Simulation summary

Mn$_{5}$SSe$_{3}$Te (R3m), using the Zn$_{5}$SSe$_{3}$Te cell parameters
functional: r2SCAN+rVV10
density of states within about 0.2 eV of the Fermi level: 0.228 states/eV per atom
spin polarisation near the Fermi level: -57.95 %
largest spin moment on one atom: 4.446 μB

InP, +1% (110) biaxial strain
functional: PBEsol
energy relative to the unstrained cell: 2.009 meV/atom
mean in-plane stress, positive in tension: 1.277 GPa